First-principles data

Crystal	Space group	System	Theory	Nearest-neighbour Br–Ti distance, charge state +1 [Å]	Br dopant offset from the lattice site at q = +1 [Å]	Nearest-neighbour Br–Ti distance, charge state 0 [Å]	Br dopant offset from the lattice site at q = 0 [Å]
rutile TiO2	#136	bromine-on-oxygen substitution (BrO)	DD-RSH-CAM	2.39	0.34	2.39	0.37